formula & system & theory & remark & result \\
\hline
a-InGaO (In:Ga = 1:1) & O atom (bonded to 2 In and 1 Ga; 3.18 Å from the defect) at an O vacancy holding two H (charge 0; as two H on metals; the missing O was bonded to 2 In and 1 Ga; nearest metals Ga at 1.7 Å, In at 2.2 Å, In at 2.2 Å, In at 3.6 Å and Ga at 3.7 Å) & LAK on r²SCAN geometries & such values missed their lab check; a learned potential made the glass & ¹⁷O quadrupolar coupling constant C_Q 3.53 MHz \\
wurtzite GaN & $\mathrm{Li_{Ga}}$–$\mathrm{F_{i}}$, charge -2, spin 1/2, about Cs symmetry, nucleus: N with 4 Ga at 1.93 to 1.98 Å, 2.84 Å from the atom with the most spin, mean of 2 alike & r²SCAN on HSE06 geometries & - & e²Qq/h (¹⁴N) -0.44 MHz; local spin population from Voronoi analysis 0.018 electrons \\
a-InZnO (In:Zn = 1:2) & Zn atom (bonded to 6 O; to 4 O without the defect; 2.53 Å from the defect) at interstitial H (charge +1; as a hydroxyl; nearest metals Zn at 2.3 Å, Zn at 2.4 Å, In at 2.5 Å, Zn at 2.5 Å and Zn at 2.6 Å) & DFT (r2SCAN) & not checked against measurements; a learned potential made the glass; without the cell's charged background, about 0.2 eV higher per unit of positive charge; with the core hole its sign may differ & initial-state ΔBE(Zn 1s) vs. the Zn mean in the defect-free film -0.20 eV; Zn 1s binding energy shift without final-state effects, relative to the same atom in the absence of the defect -0.10 eV \\
a-InZnO (In:Zn = 5:1) & O atom (bonded to 4 In at 2.11 to 2.25 Å), sample 7, generated by quenching, no defect introduced & DFT (r2SCAN) & such values missed their lab check; a learned potential made the glass & ¹⁷O quadrupolar coupling constant C_Q 2.08 MHz; EFG asymmetry parameter η 0.67 \\
gaseous AlMe3(C2H4) & name: (ethylene)trimethylaluminium & binary-encounter-Bethe (BEB) theory on G0W0 levels//ωB97X-D3(BJ) & not checked against measurements & 10 eV total electron ionisation (EI) cross-section 0.107 Å²; 12 eV total electron ionisation (EI) cross-section 0.866 Å²; 15 eV total electron ionisation (EI) cross-section 3.01 Å²; 20 eV total electron ionisation (EI) cross-section 7.54 Å²; 30 eV total electron ionisation (EI) cross-section 13.8 Å²; 50 eV total electron ionisation (EI) cross-section 18.4 Å² \\
clean a-InGaZnO$_{4}$ & band of the antisymmetric Zn-O stretch of O bonded to Al and two Zn (one mode per cell) at the reacting site after the step AlMe2* → AlMe* + Me* (earlier: AlMe3 monomer dissociates at its bond to Me), cell area 1.2 nm² & rev-vdW-DF2 & such values missed their lab check in r2SCAN+rVV10; one small patch, and a learned potential made the glass; the product may have lower forms & ω$_{harm}$ 472 cm⁻¹ \\
h-BN & $\mathrm{N_{B}}$–$\mathrm{H_{i}}$, at the measured lattice, charge -2, spin 1/2, about C1 symmetry, nucleus: N with 1 N at 1.35 Å and 2 B at 1.50 to 1.56 Å, part of the defect and with the most spin & hybrid DFT (HSE06) & - & integrated p spin density inside the atomic PAW sphere 0.355 electrons \\
dissociation of SiH$_{2}$Cl$_{2}$* into SiHCl$_{2}$* and H* on the Si-terminated (112) surface of tetragonal WSi$_{2}$ precovered with 14.5 Si/nm² & surface cell area 1.24 nm² & harmonic transition-state theory on r²SCAN+rVV10//rev-vdW-DF2 & the same calculation in rev-vdW-DF2 missed its lab check on clean surfaces' barriers; the surface itself rearranges; the layer rearranges into a lower form than its reference; the search may have missed a lower arrangement of the layer & log10 of the reaction probability per incident gas molecule at 300 °C -1.8 \\